LaPd$_2$ZnGa (No. 119) by r2SCAN => DOS at E$_F$ 0.54 per eV per atom
Zr$_3$RuS$_6$ (No. 148) by r2SCAN => DOS at E$_F$ 0.44 per eV per atom
TlNiRu$_2$O$_8$ (No. 12) by r2SCAN+U => DOS at E$_F$ 0.29 per eV per atom
HfFe4Ag (F-43m) by r2SCAN => DOS at E$_F$ 0.32 per eV per atom